We ran r2SCAN+U on Cs2FeVO5 (space group Ima2) and found that its magnetization M is 0.0 μB/atom.
We ran r2SCAN on Ra2GaNbO6 (space group Fm-3m) and found that its magnetization M is 0.0 μB/atom.